First-principles data

rhombohedral ordered SnZr₀.₅Ti₀.₅O₃ [R3m, No. 160] by WC (remark: doubtful: it includes the strain energy of another functional's geometry) -> relative energy E_rel (reference: Pmm2 structure) -15.99 meV/atom
tetragonal ordered PbZr₀.₅Ti₀.₅O₃ [P4mm, No. 99] by PW91 -> relative energy E_rel (reference: Pmm2 structure) -8.03 meV/atom
cubic ordered KTa₀.₅Nb₀.₅S₃ [Fm3̄m, No. 225] by revTPSS (remark: doubtful: it includes the strain energy of another functional's geometry) -> relative energy E_rel (reference: Pmm2 structure) 1.22 meV/atom
cubic IrAl₃ [Pm3̄m, No. 221] by PBE (remark: doubtful: it includes the strain energy of another functional's geometry) -> relative energy E_rel (reference: Pmm2 structure) -32.97 meV/atom
cubic ordered Si₀.₅Sn₀.₅ [Fm3̄m, No. 225] by GFN1-xTB (tight binding) -> relative energy E_rel (reference: Pmm2 structure) -104.2 meV/atom
orthorhombic Au₃Sb [Pmmn, No. 59] by PET-OMat-S (machine-learned potential) (remark: doubtful: it relaxed to a cell whose proportions differ from the given one's by over 8%) -> relative energy E_rel (reference: Pmm2 structure) -22.84 meV/atom
FeCo3 [Pm-3m] by LDA (remark: doubtful: it includes the strain energy of another functional's geometry) -> relative energy E_rel (reference: Pmm2 structure) -15.94 meV/atom
TiNbN2 [R-3m] by WC (remark: doubtful: it includes the strain energy of another functional's geometry) -> relative energy E_rel (reference: Pmm2 structure) -124.2 meV/atom
tetragonal ordered FeS₀.₂₅Te₀.₇₅ [P4mm, No. 99] by PET-OMat-S (machine-learned potential) (remark: doubtful: it includes the strain energy of another functional's geometry) -> relative energy E_rel (reference: Pmm2 structure) -29.32 meV/atom
cubic Pb₂SnTiO₆ [Fm3̄m, No. 225] by r2SCAN (remark: doubtful: it includes the strain energy of another functional's geometry) -> relative energy E_rel (reference: Pmm2 structure) -8.73 meV/atom
MgZnO2 [R-3m] by RPBE (remark: doubtful: it includes the strain energy of another functional's geometry) -> relative energy E_rel (reference: Pmm2 structure) 1.99 meV/atom
BaSrZr2O6 [Cmmm] by SevenNet-l3i5 (machine-learned potential) -> relative energy E_rel (reference: Pmm2 structure) -3.14 meV/atom